Calculated properties

compound; symmetry; case; method; remark; result
Al2O3 on SiO2 (both amorphous); -; "O atom (bonded to 2 Si at 1.60 to 1.64 Å with an angle of 123°; 2.7 Å from the defect's centre; 2.3 Å into the amorphous SiO2 from the interface) at interstitial H (charge -1; 4.5 Å into the amorphous SiO2 from the interface) in a stack"; PBEsol ΔSCF on HSE06 geometries; "atoms' shifts narrowly missed their lab check; one small model of the interface"; "ΔBE (O 1s, same atom, with defect minus without) -0.86 eV; O 1s core-level shift in the initial-state approximation, with respect to the same atom in the absence of the defect -0.79 eV; final-state relaxation contribution to the O 1s BE shift vs. the same atom with no defect -0.07 eV"
gaseous In2(dmae)2(Me)4 in the saturated vapor over solid In2(dmae)2(Me)4; -; molecular crystal, space group Pna21; rev-vdW-DF2; "this method missed its lab check on differences between like compounds; melting and decomposition are ignored; this method overstates metal-organics' vapor pressures, on average over tenfold; this functional's sublimation energies depend on the pseudopotentials"; vapour-phase mole fraction at the temperature where the vapour pressure reaches 1 Torr 1
α-cristobalite SiO2(101) with 4.9 single silanols per nm²; -; "reaction O-VO(OiPr)2* → O-VO(OH)(OiPr)* + MeCH=CH2 (alkene elimination; following O-H* + VO(OiPr)3 → O-VO(OiPr)2* + iPrOH; the grafted V is bonded to one O of the surface), 1.63 nm² cell"; r2SCAN+rVV10; -; O-H bond length of the newly formed bond in the product 0.97 Å
Al3Ir; P6_3/mmc; substrate-free layer, 0.46 nm thick, parallel to the (10-10) plane, atomic layers: 4, termination: Al on both faces; r²SCAN; "this method missed its lab check on elements' work functions; partly reconstructed from the ideal cut"; electron work function 4.44 eV
CH3CH2I* → CH2CH2I* + H* on Mo(110) already carrying 2.9 × 10¹⁴ (CH3)3CN/cm²; -; lateral cell area: 1.75 nm²; RPBE//rev-vdW-DF2; "an adsorbed state may be short-lived; the barrier may be too high, as the path starts above the reactants' lowest state; the path may rise further; only an estimate, as no saddle converged; further bonds break past the saddle"; reverse activation barrier from the separately adsorbed products 1.25 eV
α-Al2O3; R-3c; Re on Al's site, charge +1, spin 3/2, about C3 symmetry, nucleus: O with 3 Al at 1.86 to 2.01 Å and 1 Re at 1.98 Å, 1.98 Å from the atom with the most spin, mean of 3 alike; r2SCAN on HSE06 geometries; in a test radical the isotropic part was over 25% off the all-electron value; "¹⁷O A_iso -6.22 MHz; anisotropic ¹⁷O hyperfine coupling constant b (A∥ = a + 2b) 3.09 MHz"
hydroxylated (0001) slab of hexagonal La2O3 (OH coverage: 10.0 nm⁻²); -; N atom (bonded to 2 C, and to La of the surface) of intact adsorbed pyridine, adsorbed at a surface density of 0.83 × 10¹⁴ per cm²; HSE06 ΔSCF on r2SCAN+rVV10 geometries; "not checked against measurements; one of several forms of this termination; the surface is metastable, as it has a lower form; a little less sure, as it converged slowly"; CLS of N 1s relative to N bonded to 2 C in pyridine vapour -0.78 eV
yttrium at the coincidence-lattice interface of molybdenum (110) with the aluminum-terminated (0001) face of α-phase Al2O3; -; substituting for Mo 0.6 Å from the interface plane, towards the Al2O3, one solute atom per 0.77 nm², matched at 11:4 surface cells, rotated by 7.1°, Al2O3 strained by 2.4% and -3.9%; r²SCAN; "not checked against measurements; an idealized interface, with no sites tried inside the Al2O3; the cell's two interfaces act on each other across the thin layer"; dopant or impurity segregation energy, bulk Mo substitutional site as zero (negative if trapped) -3.22 eV
[CuBr2(H2O)3] dissolved in water; -; five-coordinate square pyramid, doublet state; B3LYP-D4/C-PCM with no outer waters; -; maximum harmonic vibrational wavenumber 3836 cm⁻¹
gas-phase dissociative ionization e⁻ + W(CO)5(SMe2) → W(CO)4(SMe2) + CO⁺ + 2 e⁻; -; -; B2GP-PLYP-D3(BJ)//ωB97X-D3(BJ); not checked against measurements; thermochemical reaction threshold ΔE(0 K) 15.93 eV
substitutional Cl on the Rh site at the Σ3 (112)[1-10] symmetric tilt grain boundary of CsCl-type RhAl; -; Rh substitutional site, 0.8 Å off the boundary plane, 1 solute/0.87 nm²; r²SCAN; not checked against measurements; bulk-to-segregation-site energy difference for the solute, substitutional in bulk RhAl as reference (negative = exothermic segregation) -1.48 eV
reaction Ti(cyclo[CCHCHCHCH])(CH3)2(Cp)* → Ti(CH3)2(Cp)* + cyclo[CCHCHCHCH]* on Si-terminated C49-TiSi2(021) (axes a < c < b); -; -; optB88-vdW//rev-vdW-DF2; this method puts whole depositions too far uphill; ΔE_rxn (species adsorbed separately) 0.13 eV